First-principles data

## Al2As3Ga in No. 119, in the GaAl2P3 lattice
PBEsol results
GH: 40.07 GPa
Young's modulus (Voigt–Reuss–Hill average): 107.7 GPa
single-crystal elastic constant C11: 179.4 GPa
single-crystal elastic constant C12: 67.95 GPa
single-crystal elastic constant C13: 97.60 GPa

## Co3FeMnNi3 in No. 115
MEAM (force field) results
GH: 76.84 GPa
Young's modulus (Voigt–Reuss–Hill average): 203.7 GPa
single-crystal elastic constant C11: 264.8 GPa
single-crystal elastic constant C12: 168.2 GPa
single-crystal elastic constant C13: 154.8 GPa
single-crystal elastic constant C33: 266.6 GPa

## PdSnTi in No. 216, in the HfPdSn lattice
optB88-vdW results
GH: 36.96 GPa
Young's modulus (Voigt–Reuss–Hill average): 96.23 GPa
single-crystal elastic constant C11: 118.2 GPa
single-crystal elastic constant C12: 62.37 GPa
single-crystal elastic constant C44: 44.58 GPa

## Ga3V3N8 in Pm
PET-OMat-S (machine-learned potential) results
GH: 45.14 GPa
Young's modulus (Voigt–Reuss–Hill average): 121.4 GPa
νH: 0.344
longitudinal sound speed in the polycrystalline material: 6.604 km s⁻¹
isotropic aggregate VS: 3.217 km s⁻¹
Debye temperature (elastic): 458.9 K

## HgMgTe3Zn in No. 44
PET-OMat-S (machine-learned potential) results
GH: 15.12 GPa
Young's modulus (Voigt–Reuss–Hill average): 39.86 GPa

## Au2BaSe4 in No. 88
MACE-MPA-0 (machine-learned potential) results
remark: doubtful: it relaxed to a cell whose proportions differ from the given one's by over 8%
GH: 7.25 GPa
Young's modulus (Voigt–Reuss–Hill average): 20.41 GPa
single-crystal elastic constant C11: 41.72 GPa
single-crystal elastic constant C12: 26.67 GPa
single-crystal elastic constant C13: 37.72 GPa
single-crystal elastic constant C33: 74.13 GPa

## Heusler Ag2LiSn
MACE-MPA-0 (machine-learned potential) results
GH: 14.50 GPa
Young's modulus (Voigt–Reuss–Hill average): 40.19 GPa
single-crystal elastic constant C11: 61.46 GPa
single-crystal elastic constant C12: 57.06 GPa
single-crystal elastic constant C44: 38.44 GPa
νH: 0.386

## CoPZr in No. 216
SevenNet-0 (machine-learned potential) results
GH: 43.09 GPa
Young's modulus (Voigt–Reuss–Hill average): 119.0 GPa
single-crystal elastic constant C11: 258.0 GPa
single-crystal elastic constant C12: 119.7 GPa
single-crystal elastic constant C44: 31.09 GPa
νH: 0.380

## NiPd2Pt in No. 25
EAM (force field) results
GH: 58.44 GPa
Young's modulus (Voigt–Reuss–Hill average): 161.1 GPa
νH: 0.378
longitudinal sound speed in the polycrystalline material: 4.613 km s⁻¹
isotropic aggregate VS: 2.041 km s⁻¹
Debye temperature (elastic): 285.9 K

## ZrSe2 (zirconium(IV) selenide) in No. 164
optB88-vdW results
GH: 26.06 GPa
Young's modulus (Voigt–Reuss–Hill average): 64.10 GPa
single-crystal elastic constant C11: 117.4 GPa
single-crystal elastic constant C12: 26.96 GPa
single-crystal elastic constant C13: 14.23 GPa

## BaMn2O6Sr in No. 225
MACE-MPA-0 (machine-learned potential) results
remark: not the ground state
GH: 79.78 GPa
Young's modulus (Voigt–Reuss–Hill average): 190.3 GPa
single-crystal elastic constant C11: 198.2 GPa
single-crystal elastic constant C12: 55.85 GPa
single-crystal elastic constant C44: 86.08 GPa
νH: 0.193

## BaNbO6SrTi in No. 47
MACE-MPA-0 (machine-learned potential) results
GH: 86.74 GPa
Young's modulus (Voigt–Reuss–Hill average): 220.7 GPa
νH: 0.272
longitudinal sound speed in the polycrystalline material: 6.951 km s⁻¹
isotropic aggregate VS: 3.889 km s⁻¹
Debye temperature (elastic): 543.0 K